Calculated properties

interstitial H near the interface of SiO2 on the polar faces of 4H-SiC (model 3) (5.0 Å into the 4H-SiC from interface 1, the Si face, (0001), of 4H-SiC against SiO2, bonded to 1 C + 1 Si at charge +1, bonded to 4 Si at charge -1) was studied in HISS (remark: one site in one model; shallow levels aren't counted; its depth differs with its charge), where its stable charge with the Fermi level at the VBM of 4H-SiC equals 1 e and its stable charge with the Fermi level at the CBM of 4H-SiC equals -1 e.
Within HSE06, an O vacancy close to the interface between Al<sub>2</sub>O<sub>3</sub> and 4H-SiC(0001) (Si-face (0001) 4H-SiC/a-Al<sub>2</sub>O<sub>3</sub> interface 1, site 3.4 Å into the Al<sub>2</sub>O<sub>3</sub>, bonded to 3 Al) (remark: one site in one model; shallow levels aren't counted; includes a wider rearrangement of the stack; a lower structure may be missing) is found to have a stable charge with the Fermi level at the VBM of 4H-SiC of 2 e and a stable charge with the Fermi level at the CBM of 4H-SiC of 0.00 e.